First-principles data

Q: What does HSE give for a neutral In-on-Na antisite (site 1 of 2) in Na2InBiI6 (R3) (40-atom cell, from the pure elements) (remark: doubtful: it includes the strain energy of another functional's geometry)?
A: The formation energy E<sub>f</sub> is 2.0 eV.

Task: estimate the rev-vdW-DF2 result for a neutral H vacancy (site 2 of 3) in tetragonal LiYB<sub>4</sub>H<sub>16</sub> (P-42m) (44-atom supercell, elemental reference states).
Answer: formation energy E<sub>f</sub> 1.9 eV

Task: estimate the DFT-LDA result for a neutral Sc vacancy (next to 3 Rh, 1 Sc and 12 Zn) in monoclinic Sc<sub>3</sub>RhZn<sub>8</sub> (Cm) (36-atom supercell, elemental reference states) (remark: doubtful: it includes the strain energy of another functional's geometry).
Answer: formation energy E<sub>f</sub> 4.2 eV

Q: What does HSE give for neutral antisite Al on the In sublattice (site 1 of 2) in orthorhombic In<sub>2</sub>GaAl<sub>2</sub>As<sub>5</sub> (Imm2) (30-atom supercell, elemental reference states) (remark: doubtful: it includes the strain energy of another functional's geometry)?
A: The formation energy E<sub>f</sub> is -0.6 eV.

Q: What does r²SCAN give for a neutral La vacancy in CaLa2SbN (P4/mmm) (30-atom cell, from the pure elements)?
A: The formation energy E<sub>f</sub> is 0.4 eV.

Q: What does r2SCAN+rVV10 give for a neutral S vacancy (site 3 of 5) in Hf3ZrS5Te3 (Pm) (24-atom cell, from the pure elements) (remark: doubtful: it includes the strain energy of another functional's geometry)?
A: The formation energy E<sub>f</sub> is 4.7 eV.

Q: What does N12 give for neutral antisite Sb on the Ga sublattice (site 3 of 3) in orthorhombic In<sub>3</sub>Ga<sub>3</sub>As<sub>4</sub>Sb<sub>2</sub> (Pmm2) (24-atom supercell, elemental reference states) (remark: doubtful: it includes the strain energy of another functional's geometry)?
A: The formation energy E<sub>f</sub> is 1.5 eV.

Task: estimate the TM result for a neutral P-on-Al antisite (site 5 of 6) in Al6P3AsSb2 (Pm) (24-atom cell, from the pure elements).
Answer: formation energy E<sub>f</sub> 2.5 eV